Simulation summary

With r²SCAN on r²SCAN+rVV10 geometries, we obtain for a surface Ti atom (bonded to 5 O, and to F of the adsorbate; 0.7 Å below the adsorbate-free surface's top heavy atom) beside intact adsorbed XeF2 on clean anatase TiO2(101) (adsorption density 0.86 nm⁻²) (remark: at best metastable, as a reacted form is lower) a Bader effective charge of titanium in the ground state of 2.31 e and a Bader atomic charge q(Ti) in the core-hole final state, hole charge counted of 2.11 e.